Simulation summary

At the PBEsol on HSE06 geometries level, C incorporated on the N sublattice paired with B incorporated on the Al sublattice (CN–BAl) in aluminium nitride (charge +2, spin 1/2, about Cs symmetry, nucleus: N with 1 B at 1.51 Å and 3 Al at 1.92 to 2.00 Å, 2.57 Å from the atom with the most spin, mean of 2 alike) (remark: the sign means little, as η is near 1) shows a ¹⁴N quadrupole coupling constant e²qQ/h of -1.14 MHz. According to HSE06 hybrid DFT, C incorporated on the B sublattice paired with C incorporated on the B sublattice (CB–CB) in c-boron nitride (charge +1, spin 1/2, about Cs symmetry, nucleus: N with 1 C at 1.42 Å and 2 B at 1.53 Å, 2.09 Å from the atom with the most spin) (remark: the sign means little, as η is near 1) has a ¹⁴N quadrupole coupling constant e²qQ/h of 3.46 MHz and an EFG asymmetry parameter η of 0.96. At the r2SCAN on HSE06 geometries level, interstitial Ga paired with Cd incorporated on the Ga sublattice (Ga_i–Cd_Ga) in gallium mononitride (charge +1, spin 1/2, about Cs symmetry, nucleus: N with 4 Ga at 1.94 to 1.95 Å, 4.88 Å from the atom with the most spin) (remark: this charge is never the stable one; the sign means little, as η is near 1) shows a ¹⁴N quadrupole coupling constant e²qQ/h of 0.19 MHz.